crystal	symmetry	theory	result
In$_3$Ga$_2$B$_2$P$_7$	R3m	PBEsol	frequency of the lowest Γ-point optical mode (negative values denote imaginary frequencies) 37.37 cm^-1
MgHgTe$_2$	P$\bar{4}$m2	r2SCAN	frequency of the lowest Γ-point optical mode (negative values denote imaginary frequencies) 31.06 cm^-1; isotropic average of the lattice thermal conductivity tensor at 300 K 1.550 W m-1 K-1; κ$_L$ (⊥ c, 300 K) 1.680 W m-1 K-1; mean κ$_{lat}$ of the monoisotopic crystal at T = 300 K 1.567 W m-1 K-1